First-principles data

Q: What does rev-vdW-DF2 give for HCOOH on Rh(111) with 1.9 preadsorbed MeCp ligands per nm² (A = 1.57 nm²)?
A: The shortest bond from adsorbate O to surface Rh is 2.21 Å, the longest O-C bond length within the adsorbate is 1.31 Å, the C-H bond length within the adsorbate is 1.10 Å and the O-H bond length within the adsorbate is 1.05 Å.